| Crystal | Symmetry | Functional | Formation energy per atom [eV per atom] | lab value |
|---|---|---|---|---|
| NiCuSrAs2 | I-4m2, no. 119 | PBEsol | -0.60 | - |
| ordered In0.5Ga0.5Sb | Cm, no. 8 | MACE-MPA-0 (machine-learned potential) | -0.13 | - |
| anatase-type SnO2 | - | SevenNet-0+D3(BJ) (machine-learned potential) | -1.71 | SnO2 (rutile, P42/mnm): formation enthalpy = -138.8 kcal/mol |
| PbSr | Cmcm, no. 63 | PET-MAD-S 1.6 (machine-learned potential) | -0.73 | - |
| Ag3PS4 | Pmn2_1, no. 31 | PBEsol | -0.20 | - |
| SeS | C2, no. 5 | PBE+D3(BJ) | -0.01 | - |
| Zn3MgCd4Te8 | I-4m2, no. 119 | PBEsol | -0.43 | - |
| Mg4In8Sb3As | Cm | WC | -0.09 | - |